HSE06 run on BiSnInPd₃ (space group R3, #146), using the Au₃InSnBi cell parameters (remark: without LO-TO splitting) finished: top zone-centre optical mode = 133 cm^-1
MS-PBEl run on Mn₃Nb₂V (space group P4/mmm, #123), using the TaNb₂Mn₃ cell parameters finished: calculated bandgap energy = 0.00 eV
HISS run on ZrTa2C (space group Cmmm) finished: N(E) within ~0.2 eV of EF = 0.433 states/eV per atom, ⟨vF⟩ = 4.934 10⁵ m/s
PBEsol+SOC run on RuNa₂ClBr₅ (space group I4mm, #107) finished: N(E) within ~0.2 eV of EF = 0.515 states/eV per atom, largest local spin magnetic moment μ_spin = 1.326 Bohr magnetons, largest absolute orbital contribution to an atom's magnetic moment = 0.165 Bohr magnetons
r2SCAN+D3(BJ)-ATM run on CuAlTe2 (space group I-42d), -1.5% biaxial strain in the (100) plane finished: strain energy per atom = 3.001 meV/atom, half-trace of the in-plane stress tensor (compression negative) = -1.201 GPa
optB86b-vdW run on Al₃NiMg₂ (space group P6₃/mmc, #194) finished: N(E) within ~0.4 eV of EF = 0.333 states/eV per atom
r²SCAN run on In2B5Sb7 (space group R3m) finished: N(E) within ~0.4 eV of EF = 0.183 states/eV per atom
SG4 run on ordered SrSe₀.₅Te₀.₅ (space group R3m, #160) finished: formation energy = -1.76 eV per atom
PBEsol run on Ga2AsSb (space group P4/nmm) finished: formation energy = 0.01 eV per atom
r²SCAN run on Sn4CGe3 (space group P3m1) finished: D_calc = 5.756 g/cm³, ⟨dNN⟩ = 2.452 angstrom, length of lattice vector a = 4.110 angstrom, c = 13.90 angstrom, mean distance between the Sn site and its first-shell neighbors = 2.572 angstrom
r²SCAN run on CuRhZrSc (space group F4̄3m, #216), biaxially strained by +0.75% in the (001) plane finished: N(E) within ~0.2 eV of EF = 0.696 states/eV per atom, ⟨vF⟩ = 4.226 10⁵ m/s, strain energy per atom = 0.986 meV/atom, half-trace of the in-plane stress tensor (compression negative) = 1.187 GPa
r²SCAN run on Pd₃Sc₂Mg (space group P4/mmm, #123), uniaxially strained by +2.4% along [110] (remark: without LO-TO splitting) finished: top zone-centre optical mode = 283 cm^-1
r²SCAN run on MgCdF4 (space group I41md) finished: formation energy = -3.11 eV per atom
r²SCAN run on Al₆PAs₅ (space group P4̄m2, #115), external pressure of 1 GPa (remark: without LO-TO splitting) finished: top zone-centre optical mode = 446 cm^-1
PBEsol+SOC run on Ti (space group Pm3̄n, #223) finished: magnetic moment per atom = 0.57 μB per atom
PBEsol run on GaAgSc (space group P6̄m2, #187), uniaxially strained by +1.5% along [11̄00] finished: wavenumber of the lowest-lying optical phonon at the Brillouin zone centre (negative if imaginary) = 93.56 cm^-1
r²SCAN run on ScSbNi₂O₆ (space group R3, #146), biaxially strained by -0.5% in the (112̄0) plane (remark: not the ground state) finished: wavenumber of the lowest-lying optical phonon at the Brillouin zone centre (negative if imaginary) = 177.7 cm^-1
PET-OMAD-S (machine-learned potential) run on GaN (space group P6₃/mmc, #194) finished: formation energy = -0.04 eV per atom [lab value: GaN (P63mc): formation enthalpy -0.817 eV/atom (standard heat of formation extracted from N2 equilibrium pressure curve, equilibrium N2 pressure)]
PBEsol run on Sc2GaAl3P6 (space group P31m) finished: mean atomic volume = 22.1 A^3/atom
r²SCAN run on PbNi₂O₄ (space group Fd3̄m, #227) finished: magnetic moment per atom = 0.57 μB per atom
HISS run on Zn₃HfLi₂ (space group P4/mmm, #123) finished: N(E) within ~0.4 eV of EF = 0.367 states/eV per atom
r2SCAN+D4 run on ordered Mg₀.₅Cd₀.₅Se₀.₅S₀.₅ (space group Pmm2, #25), biaxially strained by -0.75% in the (001) plane finished: mean atomic volume = 20.0 A^3/atom
r²SCAN run on InScBi₂O (space group P4/mmm, #123) (remark: without LO-TO splitting) finished: top zone-centre optical mode = 487 cm^-1
HSEsol run on WV (space group Amm2, #38), using the TiW cell parameters (remark: doubtful) finished: N(E) within ~0.2 eV of EF = 0.996 states/eV per atom